fluorinated (001) surface of monoclinic HfO2 with a bridging F coverage of 7.6 nm⁻², surface Hf atom (bonded to 4 O and 2 F, and to Cl of the adsorbate; 1.1 Å below the adsorbate-free surface's top heavy atom) beside intact adsorbed TiCl4, surface coverage 0.95 nm⁻² / PBEsol ΔSCF on r²SCAN+rVV10 geometries (remark: its lab check passed, but had no case like this; one of several forms of this termination; the surface is metastable, as it has a lower form; less sure for a transition metal in a compound) / Hf 4f7/2 BE shift from the substrate signal: 0.45 eV